First-principles data

According to HSE06, ordered K0.25Rb0.75I in Cmmm, no. 65 has a calculated direct gap E_g,dir of 4.797 eV.
According to r2SCAN+D3(BJ), cinnabar-type mercury oxide (biaxial ε_∥ = +0.75%, (10-10) plane) has an average electron effective mass of 2.08 m_0.
According to r²SCAN, MgPb3Sn2S6 in P3m1 has a C33 of 96.84 GPa, a C44 of 45.71 GPa, a ν_H of 0.278, a longitudinal sound speed in the polycrystalline material of 4.123 km s⁻¹, a transverse wave speed c_T in a polycrystalline solid of 2.286 km s⁻¹ and a Debye temperature (elastic) of 261.4 K.
According to HSE06, lead(II) molybdate in I41/amd, no. 141 (at the lattice parameters of BaMoO4) has a calculated bandgap energy of 4.72 eV.